Simulation summary

Within r2SCAN + T-matrix and Boltzmann transport, cadmium on the silicon site in beta-silicon carbide (defect charge -2, concentration 1e20 cm⁻³, carrier-phonon scattering not included) (remark: this method missed its lab check on dopants that give free carriers; the defect's scattering is probably a little low; may not be converged in the phonon mesh) is found to have a thermal conductivity (lattice part, 200 K) of 269 W m-1 K-1, a thermal conductivity (lattice part, 400 K) of 168 W m-1 K-1 and a thermal conductivity (lattice part, 600 K) of 122 W m-1 K-1. Interstitial Zn in wurtzite AlN (P63mc) (charge +2, no free-carrier scattering, 1e20 defects/cm³, averaged over directions) was studied in PBEsol (partly with r2SCAN force constants) + T-matrix and Boltzmann transport (remark: the same calculation in r2SCAN missed its lab check on dopants that give free carriers; the defect's scattering is probably a little low), where its thermal conductivity (lattice part, 200 K) equals 149 W m-1 K-1, its thermal conductivity (lattice part, 400 K) equals 88.5 W m-1 K-1 and its thermal conductivity (lattice part, 600 K) equals 65.7 W m-1 K-1.